formula  symmetry  case  functional  remark  result
ordered Hf$_{0.5}$Zr$_{0.5}$O$_{2}$  Pc  Ta$_\text{Hf}$-N$_\text{O}$, polar orthorhombic phase, Hf and Zr in alternate (001) planes, charge -1, spin 1/2, on the O site with 2 Hf and 2 Zr at a mean 2.19 Å, about C1 symmetry, nucleus: N with 1 Ta at 2.03 Å, 2 Zr at 2.09 to 2.19 Å and 1 Hf at 2.21 Å, part of the defect, 2.03 Å from the atom with the most spin  r2SCAN on HSE06 geometries  -  ¹⁴N NQCC 0.84 MHz; Voronoi spin population of the atom 0.015 electrons
polar orthorhombic (Pca21) HfO2 with Sc on 12.5% of the cation sites and compensating vacancies on 3.12% of the O sites  -  (001) film at -2% biaxial strain, one quasi-random Hf28Sc4O62 cell, uniform polarization reversal through the tetragonal structure  r2SCAN+rVV10  this method missed its lab check; the tetragonal structure is distorted; real films switch at far lower fields  intrinsic E$_{c}$ from the steepest slope of the path (forward) 19.1 MV/cm; intrinsic coercive field from max. dE/dP along the path, backward switching 10.6 MV/cm
H abstraction from BH$_{3}$* forming BH$_{2}$* and H* on Mo(321) functionalized with 1.8 acac per nm²  -  1.67 nm² cell, acac: acetylacetonate  optB88-vdW//rev-vdW-DF2  the same calculation in rev-vdW-DF2 missed its lab check on clean surfaces' barriers; the layer has a lower arrangement that the search missed  activation energy from the adsorbed reactant 0.06 eV; reverse activation energy relative to the separately adsorbed products 0.60 eV
zinc blende ZnS  F$\bar{4}$3m  F$_\text{S}$ defect  DD-RSH-CAM  this method missed its lab check  maximum stable charge state, q$_{max}$ 1 e; minimum stable charge state -1 e
sandwich of non-crystalline Al$_{2}$O$_{3}$ between TaN(001) slabs (oxygen content raised by 4.8 atoms per nm²)  -  N vacancy (in the electrode's outer plane; nearest its centre are Ta at 1.8 Å, Ta at 2.2 Å and Ta at 2.2 Å) in a stack  PBEsol on r2SCAN geometries  atoms' shifts narrowly missed their lab check; one small model of the interface; the stack has a lower, rebuilt form  initial-state O 1s XPS shift produced by the defect at a single atomic site 3.0 Å from its center 0.10 eV; initial-state N 1s XPS shift produced by the defect at a single atomic site 3.0 Å from its center -0.13 eV; initial-state N 1s binding-energy shift caused by the defect (mean over 2 atoms 3.1 Å from the defect's centre, the 4th highest in value of 4 sorts there) -0.23 eV; initial-state N 1s BE shift due to the defect for the atom with the 3rd highest of 4 distinct values 3.1 Å from its center -0.17 eV; initial-state N 1s binding-energy shift caused by the defect, mean over 2 atoms 3.1 Å from the defect's centre, the 2nd highest in value of 4 sorts there -0.01 eV; defect-induced N 1s BE shift without final-state effects (one atom 3.1 Å from the defect center, maximum signed value of the 4 site types there) 0.20 eV
amorphous In-Zn-O with In:Zn = 1:5  -  O atom (bonded to 2 In and 2 Zn; 2.98 Å from the defect) at interstitial H (charge +1; as a hydroxyl; nearest metals Zn at 2.4 Å, Zn at 2.4 Å, Zn at 2.5 Å, Zn at 2.6 Å and Zn at 2.7 Å)  r2SCAN meta-GGA  not checked against measurements; a learned potential made the glass; includes a lasting rearrangement of the glass; without the cell's charged background, about 0.2 eV higher per unit of positive charge; with the core hole its sign may differ  O 1s BE shift (initial state only) vs. mean O BE of the defect-free film 0.03 eV; initial-state chemical shift of the O 1s XPS binding energy from the same atom's defect-free value -0.17 eV
hydroxylated m-HfO$_{2}$ (001) with bridging OH at 7.6 per nm²  -  recoil ejection of Hf from the surface, 1.06 nm² slab at 0 K, Hf launched along the outward normal from 1.70 Å below the top atom, 6 bonds to substrate O  r2SCAN molecular dynamics  not checked against measurements  estimated final outward KE of escaped HfO(OH)$_{2}$ following a recoil of 13.32 eV 0.89 eV; estimated final outward KE of escaped HfO(OH)$_{2}$ following a recoil of 14.22 eV 1.56 eV; estimated final outward KE of escaped HfO(OH)$_{2}$ following a recoil of 20.91 eV 7.36 eV; estimated final outward KE of escaped HfO$_{2}$(OH) following a recoil of 34.85 eV 14.98 eV
hexagonal elemental ruthenium  P6$_{3}$/mmc  Si on one Ru site paired with F displaced from the center of a second, vacant Ru site, 3.46 Å pair in a 96-site cell, parent sites 3.79 Å apart, 2 host atoms common to both first shells, F–Ru coordination number 3  RPBE on rescaled r2SCAN geometries  the same calculation in r2SCAN missed its lab check on indium's pairs in Cu and Ag; may include binding to the vacancy beside F; the interaction reaches far, so further shells and periodic images may matter  E$_{b}$ (positive if bound) -0.023 eV
short-circuited TiN(111)/wz-Al$_{0.67}$Sc$_{0.33}$N(0001)/TiN(111) heterostructure with each electrode terminated by its Ti plane  -  thickness 8 cation planes, minority-cation zigzag chains, B1 TiN at the film's in-plane lattice, abrupt single-domain model, top electrode's interfacial metal atoms all swapped for Pt, P pointing down, away from the top interface  RPBE on r2SCAN+rVV10 geometries  not checked against measurements; the electrode is strained by up to 5.6%; an electrode reconstructed  shift in the top-interface electron SBH from the unmodified interface's 0.86 eV
a-In–Ga–Zn–O with cation ratio In:Ga:Zn = 3:2:1  -  In atom (with a share of the trapped electrons; neighbours O at 2.12, 2.12, 2.17 and 2.45 Å; nearest metal In at 2.90 Å; 1.69 Å from the defect) at an O vacancy with one H 2.8 Å away (charge -1; as H on metal; the missing O was bonded to 4 In; the metals nearest to the vacant site are In at 1.7 Å, In at 2.0 Å, In at 2.2 Å, In at 2.4 Å and Ga at 3.4 Å)  r2SCAN meta-GGA  a learned potential made the glass; it may ionize in a larger cell; metals trap two of the electrons, and in HSE06 such forms are almost never as stable as charge +1  n$_{s}$(defect) − n$_{s}$(no defect) within the same atom's sphere 0.14
2H-WS2 (P63/mmc) with Sb on 6.25% of the S sites (2.3×10²¹ cm⁻³)  -  bulk layered crystal, periodic array of neutral dopants, at the undoped r2SCAN+rVV10 lattice, no spin-orbit coupling  HSE06 on r2SCAN+rVV10 geometries  not checked against measurements; its carriers are neither clearly free nor bound  VBM shift upon doping, with host-core alignment 0.247 eV; band-unfolding weight of the VBM state 93 %; Sb character at the top of the valence band 4.8 %; ΔE$_{CBM}$ (doped minus undoped, host cores aligned) 0.003 eV; unfolded spectral weight of the conduction band minimum 92 %; projection of the CBM state onto Sb 4.1 %
W (bcc) grain boundary (Σ3, twist, (110) plane) with N solute  -  one segregated atom for every 0.85 nm² of boundary  DFT (PBEsol)  only its sign in r2SCAN was checked against measurements  Rice-Wang change in work of separation per solute atom, solute left in its as-cleaved position (negative if embrittling) -1.56 eV